DFT results

An isolated sheet of MoSe2 (same cell size and shape as MoS2) was studied in PET-MAD-S 1.6+D3(BJ) (machine-learned potential), where its lowest ω_opt(Γ) (< 0 if imaginary) equals 162.9 cm^-1.

Within PET-OMAD-S+D3(BJ) (machine-learned potential), CuAu-ordered In0.5Ga0.5P is found to have a lowest ω_opt(Γ) (< 0 if imaginary) of 67.17 cm^-1.

Within DFT (r2SCAN), ordered GaP0.5As0.5 (space group P3m1) is found to have a lowest ω_opt(Γ) (< 0 if imaginary) of 73.31 cm^-1.

ordered TiSi0.5Ge0.5 (space group Pmmm) was studied in DFT (PBE), where its lowest ω_opt(Γ) (< 0 if imaginary) equals 81.75 cm^-1.

Within PET-OMat-S (machine-learned potential), ordered InP0.5As0.25Sb0.25 (space group R3m) is found to have a lowest ω_opt(Γ) (< 0 if imaginary) of 34.05 cm^-1.

Within DFT (PBEsol), GeSi3 (space group P3m1) (+2.4% biaxial strain in the (0001) plane) is found to have a lowest ω_opt(Γ) (< 0 if imaginary) of 78.97 cm^-1.

Sr2ZnN2 (space group I4/mmm) (+1% isotropic strain within the (001) plane) was studied in DFT (PBEsol), where its lowest ω_opt(Γ) (< 0 if imaginary) equals 110.3 cm^-1.

Within DFT (PBE), Y2STe2 (space group P-6m2) is found to have a lowest ω_opt(Γ) (< 0 if imaginary) of 40.32 cm^-1, an average ε∞ of 7.284 and a mean long-wavelength refractive index of 2.699.

BC8 Si was studied in DFT (PBEsol), where its lowest ω_opt(Γ) (< 0 if imaginary) equals 148.5 cm^-1.

ZrNb2PdSi4 (space group Pm) was studied in PET-OMAD-S (machine-learned potential), where its lowest ω_opt(Γ) (< 0 if imaginary) equals 98.03 cm^-1.

Within DFT (r2SCAN), an isolated sheet of TiS2 (same cell size and shape as TiSe2) (remark: doubtful) is found to have a lowest ω_opt(Γ) (< 0 if imaginary) of 84.83 cm^-1.

In2SiF6 (space group Fm-3m) was studied in DFT (r2SCAN), where its lowest ω_opt(Γ) (< 0 if imaginary) equals 33.13 cm^-1, its average ε∞ equals 2.858, its mean long-wavelength refractive index equals 1.691 and its signed birefringence (nε − nω) equals 0.000.

Within DFT (r2SCAN), Ga3Al3As5Sb (space group P3m1) (+2% biaxial strain parallel to (0001), zero out-of-plane strain) is found to have a lowest ω_opt(Γ) (< 0 if imaginary) of 39.30 cm^-1.

Within MACE-MPA-0 (machine-learned potential), CaAl2ZrO6 (space group P4/mmm) is found to have a lowest ω_opt(Γ) (< 0 if imaginary) of -204.6 cm^-1.

Within SevenNet-l3i5 (machine-learned potential), AgLiTaNbO6 (space group R3) is found to have a lowest ω_opt(Γ) (< 0 if imaginary) of 68.17 cm^-1.

Within MACE-MPA-0 (machine-learned potential), Cd2SeTe (space group P4/mmm) is found to have a lowest ω_opt(Γ) (< 0 if imaginary) of -32.25 cm^-1.